r2SCAN+rVV10 run on H-Si(111) surface with each top Si atom singly terminated, etch step (*Si)3Si• + CH2F2(g) → (*Si)3SiF + CH2F(g) (the dangling bond taking F from CH2F2), periodic slab with a lateral area of 1.15 nm² (remark: its k-points omit Γ, so the gap may be too wide) finished: highest occupied level of the slab (before the step, relative to vacuum) = -5.06 eV, lowest unoccupied level of the slab (before the step, relative to vacuum) = -3.95 eV, highest occupied level of the slab (after the step, with any gaseous product gone, relative to vacuum) = -5.25 eV
r2SCAN+rVV10 run on amorphous SiO2 surface with a coverage of 4.1 OH/nm², etch step (*O)2Si(OH)2 + H2O(g) → (*O)Si(OH)3 + *OH (H2O breaking the Si-O back bond; once the site has reacted with 1 H2O), at the silicon atom originally bound to oxygen at 1.62, 1.63, 1.63 and 1.64 Å, with the 1.63 Å bond being cleaved, 1.45 nm² slab model (remark: one patch of a glass that a learned potential made; one site of one small amorphous model; the surface is metastable, as it has a lower form) finished: highest occupied level of the slab (before the step, relative to vacuum) = -7.89 eV, lowest unoccupied level of the slab (before the step, relative to vacuum) = -1.90 eV, change in the cell's outward dipole (at the transition state, from the surface before the step) = 0.52 e Å